BeZnGe2N4 (010) surface in Pc / DFT-r2SCAN (remark: on (010), nearest to Ge and N) / barrier to splitting gaseous H2 in r2SCAN: 0.068 eV / barrier to splitting adsorbed H2 in r2SCAN: 0.15 eV / transition-state energy for splitting H2 in r2SCAN: 0.07 eV
PrCuAs2 in P4/nmm / r2SCAN+rVV10 (remark: 4f moments left out) / magnetic moment: 0.00 μB/atom
RbC4O4N3H2 in P21/c / DFT-HSE06 / calculated band gap: 5.09 eV
PbSrGeO4 in P212121 / a fit to the RPA's screening (on r2SCAN's bands) / inverse range of the screening: 1.33 Å⁻¹
HgMgNd (21-30) surface in P-62m / DFT-r2SCAN / surface energy: 1.08 J/m2
Y2Te2S (100) surface in Fddd / r2SCAN+rVV10 / surface energy: 0.53 J/m2
NiPrGe2 (131) surface in Cmcm / DFT-r2SCAN / adsorption energy of H by r2SCAN: -0.25 eV / adsorption energy of S by r2SCAN: -1.77 eV / adsorption energy of H less that of S by r2SCAN: 1.51 eV
Ta2BaRb2O7 in I4/mmm / DFT (LDA) / density: 7.37 g/cm³ / energy above competing phases: -69 meV/atom
Al27P26N in F-43m, start: r²SCAN / GW (G0W0@r2SCAN) / calculated band gap: 2.57 eV
AlInBaTe4 in P4/nbm / the Wannier-Mott model (on r2SCAN's masses and permittivity) (remark: by the Wannier-Mott model) / calculated binding energy of the exciton that the optical gap counts: 0.05 eV
BeZrSi in P63/mmc / DFT-r2SCAN / density: 4.89 g/cm³ / energy above competing phases: -106 meV/atom / cohesive energy: 5.50 eV/atom / states at Fermi level: 0.14 per eV per atom [observed: density = 4.95 g/cm³ (filled NiAs type, X-ray diffraction)]
Heusler MnRu2Si in Fm-3m / r2SCAN, at 300 K with vibrations / volume at 300 K with vibrations by r2SCAN: 12.83 Å³ per atom